Computed values

Q: What does r2SCAN+rVV10 on rev-vdW-DF2 geometries give for an ordered monolayer of the amine C18H39N (R-NH2 → RNH2*, R = octadecyl) on bare (0001)-oriented α-Al₂O₃ substrate (2.56 molecules/nm², 1 per cell) (remark: this kind of calculation missed its lab check; such changes were mostly too negative)?
A: The work function change upon coating (vacuum level shift, no band bending) is -1.70 eV.

Task: estimate the r2SCAN+rVV10 on rev-vdW-DF2 geometries result for an ordered monolayer of the silanetriol C11H26O4Si (O-H* + R-Si(OH)3 → O-Si(OH)2R* + H2O, R = 11-hydroxyundecyl) on α-quartz SiO2(0001) with 9.7 geminal silanols per nm² (4.87 molecules per nm², 1 per cell) (remark: this kind of calculation missed its lab check; such changes were mostly too negative; the silanes aren't cross-linked; includes a rearrangement of the surface).
Answer: work function change upon coating (vacuum level shift, no band bending) -0.92 eV

Task: estimate the r2SCAN+rVV10 on rev-vdW-DF2 geometries result for an ordered monolayer of the carboxylic acid C12H24O2 (R-COOH → RCOO* + H*, R = undecyl, H* on a surface anion) on bare (001)-oriented monoclinic HfO₂ surface (3.79 molecules/nm², 1 per cell) (remark: this kind of calculation missed its lab check; such changes were mostly too negative; includes a rearrangement of the surface).
Answer: work function change upon coating (vacuum level shift, no band bending) -1.78 eV

Task: estimate the BEEF-vdW on rev-vdW-DF2 geometries result for an ordered monolayer of the phosphonic acid C10H6F17O3P (R-PO(OH)2 → RPO3* + H2, R = 1H,1H,2H,2H-perfluorodecyl) on clean TiN(100) (3.2 molecules/nm², 2 per cell) (remark: this kind of calculation missed its lab check; such changes were mostly too negative).
Answer: change in work function after coating (Δφ) 2.93 eV

Q: What does rev-vdW-DF2 give for an ordered monolayer of the phosphonic acid C18H39O3P (R-PO(OH)2 → RPO3H* + H*, R = octadecyl, H* on a surface anion) on bare (-111)-oriented monoclinic ZrO₂ surface (2.25 molecules/nm², 1 per cell) (remark: this kind of calculation missed its lab check; such changes were mostly too negative; protons moved, so the layer isn't quite the equation's product)?
A: The work function change upon coating (vacuum level shift, no band bending) is -1.08 eV.

Q: What does rev-vdW-DF2 give for an ordered monolayer of the amine C10H6F17N (R-NH2 → RNH2*, R = 1H,1H,2H,2H-perfluorodecyl) on bare Cu2O(111) (3.23 molecules per nm², 1 per cell) (remark: this kind of calculation missed its lab check; such changes were mostly too negative; a non-stoichiometric surface may be more stable; includes a rearrangement of the surface)?
A: The work function change upon coating (vacuum level shift, no band bending) is -1.77 eV.

Task: estimate the BEEF-vdW on rev-vdW-DF2 geometries result for an ordered monolayer of the phosphonic acid C6H7O3P (R-PO(OH)2 → RPO3H* + ½ H2, R = phenyl) on clean Ru(0001) single-crystal surface (3.17 molecules/nm², 1 per cell) (remark: this kind of calculation missed its lab check; such changes were mostly too negative).
Answer: change in work function after coating (Δφ) -2.30 eV

Q: What does optB88-vdW on rev-vdW-DF2 geometries give for an ordered monolayer of the alcohol C8H18O (R-OH → RO* + H*, R = octyl, H* on a surface anion) on bare (001)-oriented monoclinic WO₃ surface (1.84 molecules/nm², 1 per cell) (remark: this kind of calculation missed its lab check; such changes were mostly too negative; protons moved, so the layer isn't quite the equation's product)?
A: The work function change upon coating (vacuum level shift, no band bending) is -1.15 eV.